hydroxylated α-Al2O3(0001) slab bearing 15.3 bridging OH per square nanometer of surface, band of the Mo-F stretch of F bonded to Mo (mixed with the Al-O stretch of OH bonded to two Al; one mode per cell) at the reacting site before the step O-H* + (O)2MoF4* → (O)3MoF3* + HF (earlier: MoF6 binds at O-H and loses F as HF, then the grafted group loses F as HF to another O-H), 1.4 nm² supercell / r2SCAN+rVV10 (remark: such values missed their lab check in r2SCAN+rVV10; less sure, as it couples to atoms that were held) / harmonic frequency: 581 1/cm
(0001) surface of AlN, three quarters of its topmost aluminum atoms capped by OH and the remainder by H2O, after exchanging 9.0 OH per square nanometer for bromine, surface unit cell of 1.00 nm² / r2SCAN+rVV10 (remark: a rebuilt layer, which a real surface needn't reach; the polar slab has an unscreened field; the starting surface has a lower form) / mean Bader charge of lifted surface Al bonded to 2 Br from the added atoms, before modification: 2.52 e / mean Bader charge on the modified surface, lifted Al bonded to 2 added Br: 2.49 e
additional zinc atom in the amorphous Ru50Zr50 matrix, relaxed from the largest voids, site-averaged / DFT-r2SCAN (remark: a learned potential made the glass) / QB(Zn), relaxed site: -0.50 e / QTAIM atomic volume of Zn at the equilibrium position: 16.1 Å^3 / local magnetic moment of Zn in the relaxed position: 0 μB / shortest Zn–X distance (X = any atom), relaxed geometry: 2.52 Å
anatase O2Ti, Gd_{Ti} center / DFT-r2SCAN / dNN(Gd–O) at q = +2: 2.11 Å / magnitude of the Gd displacement from its lattice site for defect charge +2: 0.18 Å / dNN(Gd–O) at q = +1: 2.15 Å / magnitude of the Gd displacement from its lattice site for defect charge +1: 0.13 Å